tmeda adsorbed on Al/Ni-terminated NiAl(110), tmeda: tetramethylethylenediamine
functional: detailed balance with unit sticking on rev-vdW-DF2
remark: this method missed its lab check on binding energies
log10 of the desorption rate constant in s⁻¹ (200 °C): 4.5
log10 of the desorption rate constant in s⁻¹ (300 °C): 7.0
log10 of the desorption rate constant in s⁻¹ (400 °C): 8.7

surface-bound CH2CHNH2 on silicon-terminated NiSi2(111)
functional: detailed balance with unit sticking on r²SCAN+rVV10//rev-vdW-DF2
remark: the same calculation in rev-vdW-DF2 missed its lab check on binding energies
log10 of the desorption rate constant in s⁻¹ (200 °C): 6.2
log10 of the desorption rate constant in s⁻¹ (300 °C): 8.4
log10 of the desorption rate constant in s⁻¹ (400 °C): 9.9

Al(CH3CH(CH2)CH3)3 adsorbed on Al-terminated γ-TiAl(110)
functional: detailed balance with unit sticking on r²SCAN+rVV10//rev-vdW-DF2
remark: the same calculation in rev-vdW-DF2 missed its lab check on binding energies; some starts fell apart, so it may be short-lived; the slab's lower magnetic state isn't used
log10 of the desorption rate constant in s⁻¹ (200 °C): 6.6
log10 of the desorption rate constant in s⁻¹ (300 °C): 8.8
log10 of the desorption rate constant in s⁻¹ (400 °C): 10.3

H2O* on Al/Sc-terminated Al3Sc(111)
functional: detailed balance with unit sticking on r²SCAN+rVV10//rev-vdW-DF2
remark: the same calculation in rev-vdW-DF2 missed its lab check on binding energies
log10 of the desorption rate constant in s⁻¹ (200 °C): 6.3
log10 of the desorption rate constant in s⁻¹ (300 °C): 7.6
log10 of the desorption rate constant in s⁻¹ (400 °C): 8.6

CH3CHCH2 adsorbed on Si-terminated PtSi(011) (axes b < a < c)
functional: detailed balance with unit sticking on rev-vdW-DF2
remark: this method missed its lab check on binding energies
log10 of the desorption rate constant in s⁻¹ (200 °C): 0.3
log10 of the desorption rate constant in s⁻¹ (300 °C): 3.3
log10 of the desorption rate constant in s⁻¹ (400 °C): 5.4

SiHI3 on Ni-terminated delta-Ni2Si(100) (axes b < a < c)
functional: detailed balance with unit sticking on r²SCAN+rVV10//rev-vdW-DF2
remark: the same calculation in rev-vdW-DF2 missed its lab check on binding energies; some starts fell apart, so it may be short-lived
log10 of the desorption rate constant in s⁻¹ (200 °C): -10.2
log10 of the desorption rate constant in s⁻¹ (300 °C): -5.5
log10 of the desorption rate constant in s⁻¹ (400 °C): -2.2

CH3Br adsorbed on Si-terminated TiSi(210) (axes b < c < a)
functional: detailed balance with unit sticking on optB88-vdW//rev-vdW-DF2
remark: the same calculation in rev-vdW-DF2 missed its lab check on binding energies
log10 of the desorption rate constant in s⁻¹ (200 °C): 6.9
log10 of the desorption rate constant in s⁻¹ (300 °C): 8.3
log10 of the desorption rate constant in s⁻¹ (400 °C): 9.2

Mo(CO)6 adsorbed on Mo(111)
functional: detailed balance with unit sticking on r²SCAN+rVV10//rev-vdW-DF2
remark: the same calculation in rev-vdW-DF2 missed its lab check on binding energies
log10 of the desorption rate constant in s⁻¹ (200 °C): -33.7
log10 of the desorption rate constant in s⁻¹ (300 °C): -24.3
log10 of the desorption rate constant in s⁻¹ (400 °C): -17.7

surface-bound SiBr4 on silicon-terminated NbSi2(10-12)
functional: detailed balance with unit sticking on rev-vdW-DF2
remark: this method missed its lab check on binding energies
log10 of the desorption rate constant in s⁻¹ (200 °C): 11.8
log10 of the desorption rate constant in s⁻¹ (300 °C): 12.6
log10 of the desorption rate constant in s⁻¹ (400 °C): 13.0

IrF4/IrSi(011), Si-terminated, axes b < a < c
functional: detailed balance with unit sticking on rev-vdW-DF2
remark: this method missed its lab check on binding energies; some starts fell apart, so it may be short-lived
log10 of the desorption rate constant in s⁻¹ (200 °C): -30.1
log10 of the desorption rate constant in s⁻¹ (300 °C): -21.8
log10 of the desorption rate constant in s⁻¹ (400 °C): -16.1

surface-bound HI on silicon-terminated CoSi2(111)
functional: detailed balance with unit sticking on optB88-vdW//rev-vdW-DF2
remark: the same calculation in rev-vdW-DF2 missed its lab check on binding energies; some starts fell apart, so it may be short-lived
log10 of the desorption rate constant in s⁻¹ (200 °C): 11.4
log10 of the desorption rate constant in s⁻¹ (300 °C): 11.9
log10 of the desorption rate constant in s⁻¹ (400 °C): 12.2

HN(CH3)2 adsorbed on Al/Rh-terminated RhAl(110)
functional: detailed balance with unit sticking on r²SCAN+rVV10//rev-vdW-DF2
remark: the same calculation in rev-vdW-DF2 missed its lab check on binding energies
log10 of the desorption rate constant in s⁻¹ (200 °C): 4.9
log10 of the desorption rate constant in s⁻¹ (300 °C): 6.9
log10 of the desorption rate constant in s⁻¹ (400 °C): 8.3

SiH3F* on Si/Ti-terminated Ti5Si3(0001)
functional: detailed balance with unit sticking on optB88-vdW//rev-vdW-DF2
remark: the same calculation in rev-vdW-DF2 missed its lab check on binding energies; the program warned about an electronic state
log10 of the desorption rate constant in s⁻¹ (200 °C): -8.3
log10 of the desorption rate constant in s⁻¹ (300 °C): -3.9
log10 of the desorption rate constant in s⁻¹ (400 °C): -0.8

surface-bound CO on aluminum-terminated Al3Ta(110)
functional: detailed balance with unit sticking on optB88-vdW//rev-vdW-DF2
remark: the same calculation in rev-vdW-DF2 missed its lab check on binding energies
log10 of the desorption rate constant in s⁻¹ (200 °C): 6.9
log10 of the desorption rate constant in s⁻¹ (300 °C): 8.4
log10 of the desorption rate constant in s⁻¹ (400 °C): 9.5

CH3NH2 adsorbed on Si-terminated ZrSi2(021) (axes c < a < b)
functional: detailed balance with unit sticking on optB88-vdW//rev-vdW-DF2
remark: the same calculation in rev-vdW-DF2 missed its lab check on binding energies
log10 of the desorption rate constant in s⁻¹ (200 °C): 6.0
log10 of the desorption rate constant in s⁻¹ (300 °C): 7.8
log10 of the desorption rate constant in s⁻¹ (400 °C): 9.1

adsorbed Cl atom on Ru(0001)
functional: detailed balance with unit sticking on rev-vdW-DF2
remark: this method missed its lab check on binding energies
log10 of the desorption rate constant in s⁻¹ (200 °C): -27.9
log10 of the desorption rate constant in s⁻¹ (300 °C): -20.5
log10 of the desorption rate constant in s⁻¹ (400 °C): -15.3

Al(Me-amd)(CH3)2 adsorbed on Al-terminated RuAl(100), Me-amd: N,N'-dimethylacetamidinate
functional: detailed balance with unit sticking on r²SCAN+rVV10//rev-vdW-DF2
remark: the same calculation in rev-vdW-DF2 missed its lab check on binding energies
log10 of the desorption rate constant in s⁻¹ (200 °C): 2.8
log10 of the desorption rate constant in s⁻¹ (300 °C): 6.3
log10 of the desorption rate constant in s⁻¹ (400 °C): 8.7

Ti(N(CH3)2)4 surface species on the Al-terminated (110) face of Al3Ti
functional: detailed balance with unit sticking on r²SCAN+rVV10//rev-vdW-DF2
remark: the same calculation in rev-vdW-DF2 missed its lab check on binding energies
log10 of the desorption rate constant in s⁻¹ (200 °C): 6.1
log10 of the desorption rate constant in s⁻¹ (300 °C): 9.1
log10 of the desorption rate constant in s⁻¹ (400 °C): 11.1

MoCl3/MoSi2(10-11) (hexagonal phase, Si termination)
functional: detailed balance with unit sticking on RPBE//rev-vdW-DF2
remark: the same calculation in rev-vdW-DF2 missed its lab check on binding energies; the surface itself rearranges; some starts fell apart, so it may be short-lived
log10 of the desorption rate constant in s⁻¹ (200 °C): -2.5
log10 of the desorption rate constant in s⁻¹ (300 °C): 1.1
log10 of the desorption rate constant in s⁻¹ (400 °C): 3.7

HiPr-amd adsorbed on Al-terminated θ-CuAl2(001), HiPr-amd: N,N'-diisopropylacetamidine
functional: detailed balance with unit sticking on rev-vdW-DF2
remark: this method missed its lab check on binding energies
log10 of the desorption rate constant in s⁻¹ (200 °C): 1.7
log10 of the desorption rate constant in s⁻¹ (300 °C): 5.1
log10 of the desorption rate constant in s⁻¹ (400 °C): 7.4

H2* on Co/Si-terminated CoSi(100)
functional: detailed balance with unit sticking on r²SCAN+rVV10//rev-vdW-DF2
remark: the same calculation in rev-vdW-DF2 missed its lab check on binding energies; the slab's lower magnetic state isn't used
log10 of the desorption rate constant in s⁻¹ (200 °C): 6.6
log10 of the desorption rate constant in s⁻¹ (300 °C): 8.0
log10 of the desorption rate constant in s⁻¹ (400 °C): 9.0

Al(EtCp) adsorbed on Al/Co-terminated CoAl(110)
functional: detailed balance with unit sticking on optB88-vdW//rev-vdW-DF2
remark: the same calculation in rev-vdW-DF2 missed its lab check on binding energies
log10 of the desorption rate constant in s⁻¹ (200 °C): -15.1
log10 of the desorption rate constant in s⁻¹ (300 °C): -9.4
log10 of the desorption rate constant in s⁻¹ (400 °C): -5.4

O3 on Ir(211)
functional: detailed balance with unit sticking on r²SCAN+rVV10//rev-vdW-DF2
remark: the same calculation in rev-vdW-DF2 missed its lab check on binding energies; a stray imaginary mode, so a lower structure may lie near; some starts fell apart, so it may be short-lived
log10 of the desorption rate constant in s⁻¹ (200 °C): -25.8
log10 of the desorption rate constant in s⁻¹ (300 °C): -18.6
log10 of the desorption rate constant in s⁻¹ (400 °C): -13.6

BH2Cl on Rh(111)
functional: detailed balance with unit sticking on r²SCAN+rVV10//rev-vdW-DF2
remark: the same calculation in rev-vdW-DF2 missed its lab check on binding energies; some starts fell apart, so it may be short-lived; the slab's lower magnetic state isn't used
log10 of the desorption rate constant in s⁻¹ (200 °C): -12.1
log10 of the desorption rate constant in s⁻¹ (300 °C): -7.1
log10 of the desorption rate constant in s⁻¹ (400 °C): -3.6